Calculated properties

When VNa₃As₂Cl₂ [Fmm2, no. 42] (P = 0.5 GPa) is calculated with SCAN, the hole effective mass (harmonic mean over directions) is 0.499 mₑ.